Computed values

reaction cyclo[CH(SiH3)CHCHCHCH]* → cyclo[CH(SiH2)CHCHCHCH]* + H* on Si-terminated C49-TiSi2(021) (axes a < c < b)
functional: r²SCAN+rVV10//rev-vdW-DF2
remark: the same calculation in rev-vdW-DF2 missed its lab check
forward barrier Ea,fwd, referenced to the adsorbed reactant: 0.52 eV
Ea,app (from the gas-phase reactant): -1.46 eV

reaction [Mn(C3H4N2)(H2O)5]²⁺ ⇌ [Mn(C3H4N2)(OH)(H2O)4]⁺ + H⁺ in aqueous solution, ligand, in any protonation state: pyrazole
functional: r²SCAN-D4/SMD//B3LYP-D4 with 12 explicit outer waters
remark: the same calculation in ωB97M-V/SMD missed its lab check; the method's mean absolute error on like measurements is 2.6 log units
pKa (25 °C): 7.0

the gas-phase ion-pair formation e⁻ + Ta(iPr)Cl4 → TaCl4⁻ + iPr⁺ + e⁻
functional: r²SCAN-D4//ωB97X-D3(BJ)
remark: not checked against measurements; a ground state's spin is unsure
thermodynamic threshold energy at 0 K: 7.68 eV

gas-phase reaction SiHMe3 + H2O → SiMe3(OH) + H2
functional: transition-state theory on r²SCAN-D4//PBE0-D3(BJ)
remark: not checked against measurements; the barrier from the reactants' complex may be much higher
log10 of the pseudo-first-order rate coefficient (s⁻¹) at 200 °C under 100 Pa of the co-reactant: -12.9
log10 of the pseudo-first-order rate coefficient (s⁻¹) at 300 °C under 100 Pa of the co-reactant: -10.1
log10 of the pseudo-first-order rate coefficient (s⁻¹) at 400 °C under 100 Pa of the co-reactant: -8.2

CF2/r-SnO2(110) (clean), not dissociated, surface concentration 0.78E14 cm-2
functional: r²SCAN+rVV10
remark: electrons probably enter the slab's conduction band, so it's sensitive to the cell and method; a lower structure may have been missed; a bond of the surface opens
nonlocal vdW term of the adsorption energy: -0.21 eV
adsorption ΔZPE: 0.15 eV
highest harmonic vibrational frequency of the adsorbate: 1224 1/cm

α-PbO2-type TiO2 with 3 Ga for Ti and 3 Ta for Ti in 8 formula units, one quasi-random cell, stress-free
functional: r²SCAN+rVV10
remark: this method missed its lab check; these methods wrongly put other TiO2 phases below rutile; the α-PbO2-type cell's phonons weren't tested
energy relative to rutile: -13.0 meV per formula unit

HI adsorbed on Si-terminated PtSi(011) (axes b < a < c)
functional: optB88-vdW//rev-vdW-DF2
remark: the same calculation in rev-vdW-DF2 missed its lab check on binding energies; some starts fell apart, so it may be short-lived
adsorption Gibbs free energy ΔG_ads(T, p) at T = 200 °C and p = 10 Pa, harmonic approximation: 0.69 eV
adsorption Gibbs free energy ΔG_ads(T, p) at T = 300 °C and p = 10 Pa, harmonic approximation: 0.89 eV
adsorption Gibbs free energy ΔG_ads(T, p) at T = 400 °C and p = 10 Pa, harmonic approximation: 1.09 eV

gas-phase abstraction Ni(tmeda)Cl2 + CH3 → Ni(CH3N(CH3)CH2CHN(CH3)CH3)Cl2 + CH4, tmeda: tetramethylethylenediamine
functional: transition-state theory with Eckart tunneling on ωB97M-V//ωB97X-D3(BJ)
remark: not checked against measurements; spin-contaminated
log10 rate constant (cm3 molecule-1 s-1, 100 °C, high-P limit): -18.7
log10 rate constant (cm3 molecule-1 s-1, 200 °C, high-P limit): -17.8
log10 rate constant (cm3 molecule-1 s-1, 300 °C, high-P limit): -17.1
log10 rate constant (cm3 molecule-1 s-1, 400 °C, high-P limit): -16.5

the reaction CHCHCHCHCHO* → CHCHCHCCHO* + H* on Cu(111)
functional: optB88-vdW//rev-vdW-DF2
remark: the same calculation in rev-vdW-DF2 missed its lab check
forward barrier Ea,fwd, referenced to the adsorbed reactant: 1.12 eV

rutile TiO2–HfO2 with (100) superlattice ordering, 3/3 cation-layer stacking, stress-free, P2 symmetry, ideal rutile axes
functional: PBEsol
remark: the same calculation in r2SCAN+rVV10 missed its lab check; the cell is polar, so this may be a frozen ferroelectric's response; undoped rutile TiO2 comes out much too soft
wavenumber of the soft transverse optical phonon polarised along a: 205 1/cm
soft-mode frequency along the b axis: 186 1/cm
c-axis soft-mode frequency: 267 1/cm
soft-mode fraction of the ionic dielectric constant along a: 0.42
soft-mode fraction of the ionic dielectric constant along b: 0.66
c-axis soft-mode contribution normalized to the c-axis ionic dielectric constant: 0.35

isolated slab with 7 metal-atom layers built from bulk P21/c Hf0.5Zr0.5O2 in the (110) orientation, plane-by-plane Hf/Zr ordering, uncovered surfaces
functional: HSE06 on r²SCAN+rVV10 geometries
remark: not checked against measurements
surface formation energy (mean of both faces): 1.62 J m-2
energy difference E − Em (m: bulk monoclinic P21/c phase): 550.9 meV per cation
bulk energy difference ΔE, parent phase minus monoclinic (P21/c) phase: 0.1 meV per cation
unsigned vacuum potential jump ΔV_vac between opposite faces: 0.13 eV

aqueous half-reaction [Pt(OH)4(H2O)2] + 2 H⁺ + 2 e⁻ ⇌ [Pt(OH)2(H2O)2] + 2 H2O
functional: ωB97M-V/SMD//B3LYP-D4 with 12 explicit outer waters
remark: the method's mean absolute error on like measurements is 0.19 V
standard reduction potential E° versus the standard hydrogen electrode: 0.93 V

reaction Al(N(CH3)2)(acac)* → Al(N(CH3)2)* + acac* on Al-terminated θ-CuAl2(001), acac: acetylacetonate
functional: harmonic transition-state theory on r²SCAN+rVV10//rev-vdW-DF2
remark: the same calculation in rev-vdW-DF2 missed its lab check on barriers; DFT didn't follow the whole path
log10 of the forward rate constant in s⁻¹ at 200 °C: 1.1
log10 of the forward rate constant in s⁻¹ at 300 °C: 3.2
log10 of the forward rate constant in s⁻¹ at 400 °C: 4.6

amorphous Si3N4 with 4.3×10¹⁴ cm⁻² NH2 and 4.3×10¹⁴ cm⁻² NH, reaction [CHO2]* + Ru(EtCp)2 → EtCp* + [CHO2]Ru(EtCp) (Ru(EtCp)2 = bis(ethylcyclopentadienyl)ruthenium) at a full inhibitor layer of HCOOH (bound by HCOOH + NH2* → CHO2* + NH3; 4.3 per nm²), A = 1.16 nm², P = 10 Pa
functional: transition-state theory on HSE06-D3(BJ)//r²SCAN+rVV10
remark: not checked against measurements; a higher saddle may lie on the way; from a constrained structure, not a true saddle; its edge-sharing tetrahedra may be unusually reactive; one patch of a glass that a learned potential made; the slab has a lower form; with estimated vibrations
log10 of the rate constant from the adsorbed state in s⁻¹ at 250 °C: -30.1

AlN in the flat-layer P6_3/mmc-type hexagonal structure (planarity imposed), 12.5% of cation sites occupied by B, zero pressure, one Al42B6N48 SQS
functional: r²SCAN+rVV10
remark: not checked against measurements
energy relative to the wurtzite phase: 291.9 meV per formula unit

amorphous SiO2 surface bearing 4.1 OH groups per nm², reaction O-H* + HfCp2Me2 → O-Hf(C5H5)2Me* + CH4 (HfCp2Me2 = bis(cyclopentadienyl)dimethylhafnium) at a full inhibitor layer of trimethoxy(propyl)silane (bound by Si(nPr)(OMe)3 + H* → SiC5H13O2* + CH4O; 2.8 per nm²), A = 1.45 nm², P = 10 Pa
functional: transition-state theory on ωB97M-V//r²SCAN+rVV10
remark: not checked against measurements; from a constrained structure, not a true saddle; one patch of a glass that a learned potential made; the final products' energy is unknown; the slab has a lower form; with estimated vibrations
log10(r_net / s⁻¹) per site at 150 °C, competing reactions neglected: -44.3
log10(r_net / s⁻¹) per site at 250 °C, competing reactions neglected: -36.2
log10(r_net / s⁻¹) per site at 350 °C, competing reactions neglected: -30.7

hydrolysis of the Si-Si bond in SiH(OH)2-SiH3 (a cluster model of silicon) in aqueous solution, direct mechanism in pure water, no adduct, 3 extra explicit H2O
functional: DLPNO-CCSD(T)/CBS//B3LYP-D4 plus ωB97M-V/SMD solvation
remark: this method missed its lab check
Gibbs energy of activation at 25 °C taken as the largest increase from the reactants or any preceding minimum: 106.9 kJ mol⁻¹
log10 of the Eyring rate constant per bond (s⁻¹) in pure water at 25 °C: -5.9

5-monolayer-thick WSe2 film stacked AbA/BcB/AbA/BaB/AcA from bottom to top, sites labeled bottom to top, uppercase for anions and lowercase for cations
functional: rev-vdW-DF2
remark: not checked against measurements
a (constrained to the monolayer lattice constant aML): 3.299 Å
interlayer binding energy Eb per interface: 22.63 meV/Å²
potential step ΔV (upper minus lower vacuum): -53.2 mV
out-of-plane 2D polarization (positive upward): -0.471 pC/m

the gas-phase reaction TiCp(OtBu)3 → TiCp(OtBu)2 + OtBu
functional: PBE0-D3(BJ)
Ti-O bond distance to the departing ligand in the reactant complex: 1.813 Å
total Mayer-Wiberg bond order to the leaving ligand: 0.94
relaxed force constant of the breaking bond: 287 N/m
atoms-in-molecules (AIM) charge on the leaving ligand in the reactant: -0.59 e
vertical electronic dissociation energy (unrelaxed fragments): 406 kJ mol⁻¹

Mn on Zr's site in free-standing monolayer 1T-ZrSe2
functional: rev-vdW-DF2
remark: such values missed their lab check
charge-state transition level (0/-1) referenced to the VBM: 0.49 eV
charge-state transition level (0/-1) under the CBM: -0.03 eV
absolute (0/-1) transition level (vacuum level = 0): -5.27 eV
charge-state transition level (-1/-2) referenced to the VBM: 0.85 eV
charge-state transition level (-1/-2) under the CBM: -0.40 eV
absolute (-1/-2) transition level (vacuum level = 0): -4.91 eV

amorphous Ta2O5 with 4.7 OH per nm², reaction O-H* + Hf(MeCp)2Me(OMe) → O-Hf(MeCp)2(OMe)* + CH4 (Hf(MeCp)2Me(OMe) = methoxo(methyl)bis(methylcyclopentadienyl)hafnium), 1.27 nm² cell
functional: r²SCAN+rVV10
remark: not checked against measurements; one patch of a glass that a learned potential made; the slab has a lower form
E(adsorbed products) − E(separated reactants): -3.29 eV
E(separated products) − E(separated reactants): -3.06 eV
reaction energy for desorption of the gaseous product: 0.22 eV

BN (F-43m), interstitial N, charge +1, spin 1, about D2d symmetry, nucleus: B with 4 N at 1.53 to 1.58 Å, 2.51 Å from the atom with the most spin, mean of 4 alike
functional: HSE06
remark: in a test radical the isotropic part was over 25% off the all-electron value
smallest-magnitude principal value of the ¹¹B hyperfine tensor: 0.07 MHz
¹¹B principal hyperfine component A2 (intermediate in magnitude): -0.17 MHz
boron-11 HFC principal value (largest in magnitude): 2.59 MHz
core-polarization contribution to the ¹¹B isotropic hyperfine coupling constant: 0.09 MHz

cubic zinc sulphide, complex of hydrogen in an interstitial position and hydrogen in an interstitial position, ground-state structure at each charge state q
functional: HSE06
remark: the pair may not be bound; not checked against measurements
relaxation volume (charge state +2, electron reservoir at the VBM): 29.7 Å3
V_rel (q = +2, EF = CBM): 50.0 Å3
biaxial strain coefficient of the defect formation energy ((001) plane, tensile positive), lowest value over all orientations, charge state +2, Fermi energy at the valence-band edge: -122 meV/%
biaxial strain coefficient of the defect formation energy ((001) plane, tensile positive), highest value over all orientations, charge state +2, Fermi energy at the valence-band edge: -107 meV/%
strain derivative of the defect formation energy for uniaxial stress along [110] (tensile strain positive), charge state +2, EF at the VBM, minimum over defect orientations: -75 meV/%
maximum strain derivative of the defect formation energy over orientations, uniaxial tension along [110], charge state +2, Fermi level at the VBM: -47 meV/%

adsorbate-free m-HfO2(-111), ligand transfer O* + SO2Cl2 → O-SO2Cl* + Cl*, which hands Cl to a top Hf atom (originally bonded to 6 O), surface unit cell of 1.31 nm²
functional: RPBE//r²SCAN+rVV10
remark: not checked against measurements
binding energy of the reactant on the surface before reaction (negative if bound): 0.68 eV